Simulation summary

## HCN* on Al/Co-terminated CoAl(110)
r²SCAN+rVV10//rev-vdW-DF2 results
remark: the same calculation in rev-vdW-DF2 missed its lab check; the slab's lower magnetic state isn't used
surface binding energy of the adsorbate, Eb (negative if bound): -2.67 eV
energy of formation from CH4(g), NH3(g) and H2(g): 0.92 eV

## HCl adsorbed on hydroxylated bixbyite In2O3(111), with 3.4 bridging OH per nm², coverage 0.56 per nm², intact
rev-vdW-DF2//r²SCAN+rVV10 results
remark: not checked against measurements; at best metastable, as a reacted form is lower in r2SCAN+rVV10
adsorption energy, negative when adsorption is favourable: -0.22 eV

## Si(OEt)4 adsorbed on Si(100)-(2×1), with one NH2 and one H on each dimer, and every NH2 on the same side of the row, coverage 0.85 per nm², intact
RPBE-D3//r²SCAN+rVV10 results
remark: not checked against measurements
adsorption energy, negative when adsorption is favourable: -0.76 eV

## TaCl5 adsorbed on bare monoclinic HfO2(-111), coverage 0.76 per nm², intact
HSE06-D3//r²SCAN+rVV10 results
remark: not checked against measurements
adsorption energy, negative when adsorption is favourable: -3.79 eV